Crystal & Space group & Case & Method & Remark & Result \\
\hline
tetragonal RbNaTa$_2$O$_6$ & P4/mmm & - & G₀W₀@r2SCAN (with r2SCAN's spin-orbit coupling added) & - & calculated direct bandgap E$_g$,dir (G0W0 with SOC) 4.10 eV; calculated direct QP gap minus fundamental QP gap (G_0W_0, SOC included) 0.31 eV \\
Cr4SnS8 & F-43m & - & r2SCAN meta-GGA & - & formation energy from the elements -0.90 eV per atom \\
enargite-type Cu$_3$PS$_4$ & - & - & the Bethe-Salpeter equation for an X-ray absorption spectrum (on r2SCAN's bands) & at one of S's 3 sites & Bethe–Salpeter S 1s photoabsorption cross section at the lowest-energy peak 0.24 Mb \\
tetragonal ScAg$_2$In$_4$ & I4/mmm & - & r2SCAN meta-GGA & - & avg. imaginary dielectric constant from band-to-band transitions (800–2500 nm) 45.0; volume-normalized absorption cross-section of a small spherical particle in water, averaged over λ = 700–1350 nm 4.1 μm² per μm³; volume-normalized absorption cross-section of a small spherical particle in water, averaged over λ = 400–700 nm 10.7 μm² per μm³ \\
AgSe6Br2 & P-1 & - & HSE06 hybrid DFT & the magnetic order is undecided & net magnetic moment μ 0.00 Bohr magnetons per atom \\
Y2Pd3Sn5 & Cmc21 & - & r2SCAN meta-GGA & - & net magnetic moment μ 0.00 Bohr magnetons per atom \\
Ta2W3Re2 & I4/mmm & spin-orbit: if heavy & Eliashberg theory (on r2SCAN's linear response, with PBEsol's spin-orbit correction) & - & ξ$_{clean}$ (r²SCAN, incl. spin-orbit coupling correction, if any) 396 nm; r2SCAN pairing gap variation over the Fermi surface, with spin-orbit correction if any 136 %; product λ⟨ω²⟩ of EPC constant and mean square phonon frequency in r2SCAN, with any SOC correction 162 meV² \\
hexagonal Ca$_3$In & P6$_3$/m & - & r2SCAN meta-GGA & - & G 10 GPa; Young's modulus (Y) 26 GPa \\
Ca5Al6O14 & Cmc21 & - & Boltzmann equation in the hybrid HSE06 & - & relative coherence contribution to the lattice thermal conductivity at 300 K (BTE, HSE06) 31.90 %; mean relative phonon linewidth at 300 K (BTE, HSE06) 2.44 % \\
Y6ScS8 & Fm-3m & - & r2SCAN meta-GGA & - & minimum over directions of the r2SCAN phonon-limited resistivity ρ at 300 K 30.00 μΩ·cm \\
monoclinic Ba$_3$MoO$_6$ & P2$_1$/c & - & HSE06 hybrid DFT & - & calculated min. direct gap 3.71 eV; crystal density 5.99 g/cc; E$_{compound}$ − E$_{competing}$ phases 20 meV per atom \\
monoclinic Na$_2$FeAlSi$_4$O$_{12}$ & C2 & - & r2SCAN+U & - & bulk modulus B$_0$ 129 GPa \\
orthorhombic YBiTe & Pnma & - & r2SCAN+rVV10 & - & formation energy from the elements -1.17 eV per atom \\
MgFeSiO$_4$ olivine & - & - & harmonic phonons in HSE06 (with PBEsol+U's Born charges) & - & HSE06 mean phonon frequency ⟨ω⟩ 440 cm⁻¹; HSE06 zero-point energy 81.8 meV per atom; lowest phonon frequency at cell-doubling wavevectors (HSE06, negative if imaginary) 35 cm⁻¹; upper limit of the phonon spectrum calculated with HSE06 1053 cm⁻¹; per-axis RMS thermal displacement of Mg atoms at 0 K from HSE06 0.0508 Å; HSE06 mean force constant of Mg 172 N/m \\
Ca3Bi2V3O14 & P-1 & - & r2SCAN meta-GGA & - & G 33 GPa; Young's modulus (Y) 85 GPa \\
trigonal La$_3$Ga$_3$Al$_2$SnO$_{14}$ & P321 & - & r2SCAN meta-GGA & - & G 50 GPa; Young's modulus (Y) 135 GPa \\
tetragonal Ta$_4$NiAl(332) slab & P4/mcc & nonmagnetic calculation & r2SCAN meta-GGA & - & specific surface energy 2.75 J m⁻² \\
monoclinic In$_5$Se$_5$Cl & P2$_1$/m & - & an independent-particle absorption spectrum (r2SCAN, shifted to r2SCAN+rVV10's gap) & - & calculated offset of the absorption edge above E$_g$ 0.33 eV \\
Mg(SH)I & P63mc & - & r2SCAN meta-GGA & - & G 9 GPa; Young's modulus (Y) 24 GPa \\
CuIn2PS2 & I-4m2 & - & HSE06 hybrid DFT & - & calculated band-gap energy 1.04 eV \\
EuGd2Te4 & Pnma & temperature: 300 & Boltzmann equation in r2SCAN & without scattering by spins & average κ$_L$ at 300 K (BTE, r2SCAN) 0.83 W/mK; r2SCAN BTE phonon thermal conductivity κ$_{ph}$ in the direction of poorest heat conduction at 300 K 0.49 W/mK; r2SCAN Boltzmann-transport lattice thermal conductivity anisotropy (highest/lowest direction) at 300 K 2.59 \\
orthorhombic BaTeS$_3$ & Pnma & - & derived from AMSET without the carriers' screening of phonons (r2SCAN's bands fitted to HSE06's, with spin-orbit coupling), and from the phonons' Boltzmann equation (r2SCAN+rVV10) & - & p-type zT_max at 600 K with κ$_{lat}$ extrapolated from 300 K 0.413 \\
orthorhombic Hf$_2$N$_2$S & Immm & - & r2SCAN meta-GGA & - & net magnetic moment μ 0.00 Bohr magnetons per atom \\
AgCd2GaS4 & Pmn21 & - & AMSET without the carriers' screening of phonons (r2SCAN's bands fitted to HSE06's, with spin-orbit coupling) & - & electron mobility at 600 K (AMSET) 79 cm²/(V s); AMSET power factor at 600 K and optimal electron doping 3.5 μW/(cm K²); AMSET-predicted Seebeck coefficient α at 600 K for 10¹⁹ cm⁻³ electron doping -183 uV/K; ZT at optimal n-type doping (T = 600 K, assumed κ$_L$) 0.18; AMSET-calculated n-type mobility at 600 K along the axis with the second-highest mobility 77 cm²/(V s); electron POP scattering rate at 600 K (undoped crystal) 104.2 per ps \\
tetragonal Fe$_5$Ga$_3$Ge$_2$ & P4/mmm & - & r2SCAN meta-GGA & - & largest site-resolved magnetic moment 2.82 μ_B; μ$_{0M}$ 0.00 T; absolute spin polarisation at the Fermi level 0.00 %; energetic preference for ferromagnetism over the lowest-lying alternative ordering -61 meV per magnetic atom \\
alpha-Sr2VO4 & I4/mmm & - & r2SCAN meta-GGA & - & crystal density 5.26 g/cc; E$_{compound}$ − E$_{competing}$ phases -8 meV per atom; Fermi-level density of states 0.25 per eV per atom \\
calcite-type InBO$_3$ & - & - & phonons at Γ and the response to a field (r2SCAN) & - & static dielectric constant used in AMSET 9.5; effective polar optical phonon energy 56 meV \\
ScNi4In & F-43m & (110) surface, no spin & r2SCAN+rVV10 & - & specific surface energy 2.21 J m⁻² \\
monoclinic CuCoS$_4$ & P2$_1$/c & - & r2SCAN meta-GGA & the magnetic order is undecided & net magnetic moment μ 0.07 Bohr magnetons per atom \\
AgAl5S8 & F-43m & - & r2SCAN+rVV10 & - & a-axis lattice thermal conductivity at 300 K (r2SCAN, phonon BTE) 3.44 W/mK; component of the lattice thermal conductivity tensor along b at 300 K (DFT-r2SCAN, BTE) 3.44 W/mK; κ$_{ph}$ ∥ c (300 K, BTE, r2SCAN) 3.44 W/mK; thermal-conductivity-weighted median phonon mean free path at 300 K from r2SCAN BTE calculations 23.4 nm; isotropic average of the lattice thermal conductivity tensor at 300 K without isotopic disorder (phonon Boltzmann equation, r2SCAN meta-GGA) 3.46 W/mK; four-phonon scattering fraction for heat-carrying modes at 300 K from the Boltzmann transport equation with r2SCAN 6.0 % \\
monoclinic Nb$_2$PtTe$_6$(40-3) slab & C2/m & - & r2SCAN+D4 & - & E$_{vac}$ − E$_F$ 4.88 eV \\
monoclinic Ba$_2$W$_2$N$_5$ & C2/m & - & HSE06 hybrid DFT & - & mean atomic volume 16.8 A^3/atom \\